compound & symmetry & system & method & remark & result \\
\hline
ReMo2TiS8 & Imm2, #44 & +1% uniaxial deformation along [100] & GFN1-xTB (tight binding) & doubtful: it relaxed to a cell whose proportions differ from the given one's by over 8% & density of electronic states g(E) within roughly 0.4 eV on either side of the Fermi level 0.286 states/eV per atom; total energy per atom referenced to zero strain 0.629 meV/atom; uniaxial stress (tension positive) 1.159 GPa \\
Bi2Pt8Te & P4/mmm, #123 & under 4.5 GPa pressure & r2SCAN meta-GGA & - & density of electronic states g(E) within roughly 0.4 eV on either side of the Fermi level 0.377 states/eV per atom \\
Co8Mo3Ti & P-4m2, #115 & -1% equibiaxial strain in (001) & DFT (PBEsol) & - & density of electronic states g(E) within roughly 0.4 eV on either side of the Fermi level 1.583 states/eV per atom; electron spin polarization in an energy window around EF -9.83 %; maximum site-projected spin moment 0.445 μ_B; total energy per atom referenced to zero strain 3.405 meV/atom; average in-plane stress (tensile positive) -4.415 GPa \\
Ge2BiSb3Te8 & R3m, #160 & (0001)-plane biaxial strain: +1%, cell clamped out of plane & DFT (PBE) & - & density of electronic states g(E) within roughly 0.4 eV on either side of the Fermi level 0.405 states/eV per atom; total energy per atom referenced to zero strain 1.654 meV/atom; average in-plane stress (tensile positive) 0.882 GPa \\
cubic GaMo4Se8 & - & -0.8% equibiaxial strain in (001) & DFT-LDA & doubtful & density of electronic states g(E) within roughly 0.4 eV on either side of the Fermi level 0.387 states/eV per atom \\
Sn3AlV12 & Pmmm, #47 & under 20 GPa pressure & WC & - & density of electronic states g(E) within roughly 0.4 eV on either side of the Fermi level 1.179 states/eV per atom \\
Al4VNbSc2Sb4 & C222, #21 & - & DFT (PBE) & - & density of electronic states g(E) within roughly 0.4 eV on either side of the Fermi level 0.539 states/eV per atom \\
FeNi4CuS8 & F-43m, #216 & - & r2SCAN meta-GGA & - & density of electronic states g(E) within roughly 0.4 eV on either side of the Fermi level 0.536 states/eV per atom \\
YCu6Al6 & Immm & - & r2SCAN meta-GGA & - & density of electronic states g(E) within roughly 0.4 eV on either side of the Fermi level 0.262 states/eV per atom \\
Al2NiRu & P4mm, #99 & +1.5% uniaxial deformation along [001] & DFT (PBE) & - & density of electronic states g(E) within roughly 0.4 eV on either side of the Fermi level 0.481 states/eV per atom; total energy per atom referenced to zero strain 2.102 meV/atom; uniaxial stress (tension positive) 3.437 GPa \\
WHf3O8 & Pmmm, #47 & +3% equibiaxial strain in (001) & WC & doubtful: the average over energy may be far from the value at the Fermi level itself, and can even change the other way & density of electronic states g(E) within roughly 0.4 eV on either side of the Fermi level 0.416 states/eV per atom \\
Li4C2N3F3 & P-62m & - & PBE+D3(BJ) & doubtful & density of electronic states g(E) within roughly 0.4 eV on either side of the Fermi level 0.379 states/eV per atom \\
Ba3FeN3 & P63/m & -4.5% biaxial strain in the (0001) plane, other dimensions held & DFT (PBEsol) & - & density of electronic states g(E) within roughly 0.4 eV on either side of the Fermi level 0.356 states/eV per atom; maximum site-projected spin moment 1.382 μ_B; total energy per atom referenced to zero strain 38.38 meV/atom; average in-plane stress (tensile positive) -7.528 GPa \\
Au3InGe4 & P-3m1 & - & LAK & - & density of electronic states g(E) within roughly 0.4 eV on either side of the Fermi level 0.379 states/eV per atom \\
W2Re2S4TeSe3 & Pm & - & r2SCAN+rVV10 & - & density of electronic states g(E) within roughly 0.4 eV on either side of the Fermi level 0.372 states/eV per atom \\
NbZrHf2O8 & Pmm2, #25 & -2.4% equibiaxial strain in (010) & DFT (PBE) & doubtful & density of electronic states g(E) within roughly 0.4 eV on either side of the Fermi level 0.259 states/eV per atom \\